| formula | case | theory | remark | net number of Ni atoms deposited per unit area per cycle at 100 °C [atoms/nm²] | net number of Si atoms deposited per unit area per cycle at 100 °C [atoms/nm²] |
|---|---|---|---|---|---|
| thermal ALD of NiSi on Ni/Si-terminated NiSi(010) (axes b < a < c) from Ni(Me-amd)2, then SiH4, then H2 | doses: 10 Pa for 2 s then 100 Pa for 10 s then 100 Pa for 10 s, with 5 s purges, Me-amd: N,N'-dimethylacetamidinate | a mean-field microkinetic model on rev-vdW-DF2 (worse than guessing on published processes) | this model missed its lab check; growth from the precursor alone may be false; the precursor already loosens a ligand as it lands; the model has no sink for the precursor's carbon, so any that stays limits growth; saturation is unsure, as dense layers rebuild the surface; by-products leave only because the model's crowding weakens their binding; self-limited growth, off the film's composition, with solid Si3N4 favoured; not yet steady | 0.82 | 1.6 |